[HSE06 on r²SCAN geometries] amorphous InGaO_x (In/Ga = 1/5), O atom (bonded to 1 In and 2 Ga; 3.32 Å from the defect) at an O vacancy (charge +2; the missing O was bonded to 3 Ga; nearest metals Ga at 1.9 Å, Ga at 1.9 Å, Ga at 2.0 Å, Ga at 3.5 Å and Ga at 3.6 Å) (remark: such values missed their lab check; a learned potential made the glass): oxygen-17 quadrupolar coupling C_Q = 5.76 MHz
[r²SCAN] a-InGaZnO (In:Ga:Zn = 2:3:1), O atom (bonded to 1 In, 1 Ga and 1 Zn; 3.51 Å from the defect) at interstitial H (charge -1; as H on metal; nearest metals Ga at 1.7 Å, Zn at 1.8 Å, Ga at 2.7 Å, Ga at 3.1 Å and In at 3.2 Å) (remark: such values missed their lab check; a learned potential made the glass; usually not the lowest form at this charge): oxygen-17 quadrupolar coupling C_Q = 6.26 MHz, η (EFG) = 0.51